Computed values

crystal & space group & theory & sizes of spin moments (with spin-orbit coupling, Os) [μB] & sizes of spin moments (with spin-orbit coupling, N) [μB] & net spin moment (with spin-orbit coupling) [μB per formula unit] \\
\hline
rhombohedral Os$_2$Ba$_6$ON$_6$ & R$\bar{3}$ & r²SCAN & 0.37 & 0.12 & 1.95 \\